Within DFT-LDA, Ag2ZnSi2 (C2/m, no. 12) is found to have a lowest optical phonon frequency at Γ (imaginary shown as negative) of 57.76 1/cm.

Y2ScGaN4 (Pmm2, no. 25) was studied in PET-OMat-S (machine-learned potential), where its lowest optical phonon frequency at Γ (imaginary shown as negative) equals -185.2 1/cm.

C8H6O4 (P-1) (at 1 GPa) was studied in rVV10, where its lowest optical phonon frequency at Γ (imaginary shown as negative) equals 69.98 1/cm.

Y3Ni4Sn4 (Immm) was studied in DFT (PBEsol), where its lowest optical phonon frequency at Γ (imaginary shown as negative) equals 56.89 1/cm.